Calculated properties

r²SCAN-D4//ωB97X-D3(BJ) predicts that the gas-phase dissociative ionization e⁻ + Cu(nacnac)(SMe2) → Cu(SMe2)⁺ + nacnac + 2 e⁻ (nacnac: N,N'-dimethyl-2,4-pentanediiminato) (remark: not checked against measurements) has a thermochemical threshold energy at 0 K of 9.90 eV.
PBE0-D3(BJ)//ωB97X-D3(BJ) predicts that the gas-phase dissociative ionization e⁻ + Se(NMe2) → Se + NMe2⁺ (rearranged) + 2 e⁻ (remark: not checked against measurements) has a thermochemical threshold energy at 0 K of 8.41 eV.
ωB97M-V//ωB97X-D3(BJ) predicts that the gas-phase dissociative ionization e⁻ + Hf(OMe)4(NMe3) → Hf(OMe)3(NMe3)⁺ + OCH3 + 2 e⁻ (remark: not checked against measurements) has a thermochemical threshold energy at 0 K of 9.00 eV.
CCSD(T)//ωB97X-D3(BJ) predicts that the gas-phase dissociative electron attachment e⁻ + Zr(NMe2)(OH)3 → Zr(OH)3 + NMe2⁻ (remark: not checked against measurements) has a thermochemical threshold energy at 0 K of 3.24 eV.
CCSD(T)//ωB97X-D3(BJ) predicts that the gas-phase ion-pair formation e⁻ + Rh(NMe2) → Rh⁻ + NMe2⁺ (rearranged) + e⁻ (remark: not checked against measurements; an atom's spin-orbit lowering may be too small) has a thermochemical threshold energy at 0 K of 6.86 eV.
r²SCAN-D4//ωB97X-D3(BJ) gives the gas-phase dissociative electron attachment e⁻ + Y(NCO)3 → Y(NCO)2 + NCO⁻ (remark: not checked against measurements) a thermochemical threshold energy at 0 K of 1.83 eV.
r²SCAN-D4//ωB97X-D3(BJ) predicts that the gas-phase dissociative electron attachment e⁻ + ScCl2(NMe2) → ScCl(NMe2)⁻ + Cl (remark: not checked against measurements) has a thermochemical threshold energy at 0 K of 4.53 eV.
CCSD(T)//ωB97X-D3(BJ) gives the gas-phase ion-pair formation e⁻ + ZnMe(SiMe3) → Zn(SiMe3)⁺ + CH3⁻ + e⁻ (remark: not checked against measurements) a thermochemical threshold energy at 0 K of 8.94 eV.
CCSD(T)//ωB97X-D3(BJ) predicts that the gas-phase dissociative ionization e⁻ + TiCl3(NMe2) → TiCl2(NMe2)⁺ + Cl + 2 e⁻ (remark: not checked against measurements; some of this molecule's thresholds have a large triples correction) has a thermochemical threshold energy at 0 K of 11.75 eV.
ωB97M-V//ωB97X-D3(BJ) gives the gas-phase dissociative electron attachment e⁻ + NbF5(PMe3) → NbF5⁻ + PMe3 (remark: not checked against measurements) a thermochemical threshold energy at 0 K of -0.82 eV.
r²SCAN-D4//ωB97X-D3(BJ) predicts that the NbCl4⁺ + CF3 + 2e⁻ channel in electron ionization of gas-phase Nb(CF3)Cl4 (remark: not checked against measurements) has a thermochemical threshold energy at 0 K of 9.11 eV.
ωB97M-V//ωB97X-D3(BJ) predicts that the gas-phase dissociative ionization e⁻ + Co(CO)2(NO)(py) → Co(CO)2(NO)⁺ + pyridine + 2 e⁻ (py: pyridine) (remark: not checked against measurements; spin-contaminated) has a thermochemical threshold energy at 0 K of 8.33 eV.
B2GP-PLYP-D3(BJ)//ωB97X-D3(BJ) predicts that the gas-phase dissociative ionization e⁻ + WO2(OtBu)2 → WO2(OtBu) + OtBu⁺ (rearranged) + 2 e⁻ (remark: not checked against measurements) has a thermochemical threshold energy at 0 K of 10.84 eV.
r²SCAN-D4//ωB97X-D3(BJ) predicts that the gas-phase dissociative ionization e⁻ + V(OH)(OEt)3 → V(OEt)3⁺ + OH + 2 e⁻ (remark: not checked against measurements) has a thermochemical threshold energy at 0 K of 10.23 eV.
CCSD(T)//ωB97X-D3(BJ) predicts that the gas-phase dissociative electron attachment e⁻ + SiMe3(iBu) → SiMe3⁻ + iBu (remark: not checked against measurements) has a thermochemical threshold energy at 0 K of 2.90 eV.
CCSD(T)//ωB97X-D3(BJ) predicts that the gas-phase dissociative ionization e⁻ + SiCl2(py) → SiCl2⁺ + pyridine + 2 e⁻ (py: pyridine) (remark: not checked against measurements) has a thermochemical threshold energy at 0 K of 10.67 eV.
CCSD(T)//ωB97X-D3(BJ) predicts that the dissociative attachment process e + WFCl4 → F + WCl4⁻ in the gas phase (remark: not checked against measurements) has a thermochemical threshold energy at 0 K of 2.03 eV.
B2GP-PLYP-D3(BJ)//ωB97X-D3(BJ) predicts that the gas-phase dissociative electron attachment e⁻ + Zr(OMe)4(NCMe) → Zr(OMe)4⁻ + MeCN (NCMe: acetonitrile) (remark: not checked against measurements) has a thermochemical threshold energy at 0 K of 0.92 eV.
r²SCAN-D4//ωB97X-D3(BJ) predicts that the gas-phase dissociative electron attachment e⁻ + S(OEt)2 → S(OEt) + OEt⁻ (remark: not checked against measurements) has a thermochemical threshold energy at 0 K of 0.98 eV.
PBE0-D3(BJ)//ωB97X-D3(BJ) predicts that the gas-phase ion-pair formation e⁻ + MnCp(CO)(PH3) → MnCp(PH3)⁻ (as loosely held pieces) + CO⁺ + e⁻ (remark: not checked against measurements; a ground state's spin is unsure) has a thermochemical threshold energy at 0 K of 14.65 eV.
CCSD(T)//ωB97X-D3(BJ) gives dissociative electron capture by gaseous SnCl4(PH3) to form the SnCl4⁻ anion and neutral PH3 (remark: not checked against measurements) a thermochemical threshold energy at 0 K of -2.30 eV.
B2GP-PLYP-D3(BJ)//ωB97X-D3(BJ) gives the gas-phase dissociative ionization e⁻ + Ti(NMe2)3(OSiH3) → Ti(NMe2)3 + SiH3O⁺ (rearranged) + 2 e⁻ (remark: not checked against measurements) a thermochemical threshold energy at 0 K of 11.78 eV.
B2GP-PLYP-D3(BJ)//ωB97X-D3(BJ) predicts that the gas-phase ion-pair formation e⁻ + Pt(CO)3(PMe3) → Pt(CO)3⁻ + PMe3⁺ + e⁻ (remark: not checked against measurements) has a thermochemical threshold energy at 0 K of 7.80 eV.
ωB97M-V//ωB97X-D3(BJ) predicts that the gas-phase dissociative electron attachment e⁻ + Co(CO)2(NO)(PMe3) → Co(CO)(NO)(PMe3)⁻ + CO (remark: not checked against measurements; spin-contaminated) has a thermochemical threshold energy at 0 K of 0.55 eV.
ωB97M-V//ωB97X-D3(BJ) predicts that the gas-phase dissociative electron attachment e⁻ + Cr(CO)4(CNMe) → Cr(CO)4⁻ + CNMe (CNMe: methyl isocyanide) (remark: not checked against measurements) has a thermochemical threshold energy at 0 K of 0.21 eV.
B2GP-PLYP-D3(BJ)//ωB97X-D3(BJ) gives the gas-phase dissociative electron attachment e⁻ + MnCp(CO)2(NH3) → Mn(CO)2(NH3) + Cp⁻ (remark: not checked against measurements; the double hybrid and the other functionals disagree) a thermochemical threshold energy at 0 K of 3.58 eV.
CCSD(T)//ωB97X-D3(BJ) gives the gas-phase dissociative ionization e⁻ + GeCl3(OEt) → GeCl2(OEt)⁺ + Cl + 2 e⁻ (remark: not checked against measurements) a thermochemical threshold energy at 0 K of 11.79 eV.
B2GP-PLYP-D3(BJ)//ωB97X-D3(BJ) predicts that the gas-phase ion-pair formation e⁻ + Cu(dmae)2 → Cu(dmae)⁻ + dmae⁺ (rearranged) + e⁻ (dmae: 2-dimethylaminoethoxo) (remark: not checked against measurements) has a thermochemical threshold energy at 0 K of 7.49 eV.
B2GP-PLYP-D3(BJ)//ωB97X-D3(BJ) predicts that the gas-phase dissociative electron attachment e⁻ + Nb(iPr)Cl4 → Nb(iPr)Cl3⁻ + Cl (remark: not checked against measurements) has a thermochemical threshold energy at 0 K of 1.33 eV.
ωB97M-V//ωB97X-D3(BJ) predicts that the gas-phase ion-pair formation e⁻ + WCl5(OSiMe3) → WCl5⁻ + OSiMe3⁺ (rearranged) + e⁻ (remark: not checked against measurements; far from the other functionals) has a thermochemical threshold energy at 0 K of 5.73 eV.
r²SCAN-D4//ωB97X-D3(BJ) gives the gas-phase dissociative ionization e⁻ + Ti(OMe)4(SMe2) → Ti(OMe)3(SMe2)⁺ + OCH3 + 2 e⁻ (remark: not checked against measurements) a thermochemical threshold energy at 0 K of 8.70 eV.
PBE0-D3(BJ)//ωB97X-D3(BJ) gives the gas-phase ion-pair formation e⁻ + CrO2(NMe2)2 → CrO(NMe2)2⁺ + O⁻ + e⁻ (remark: not checked against measurements; the double hybrid and the other functionals disagree) a thermochemical threshold energy at 0 K of 10.23 eV.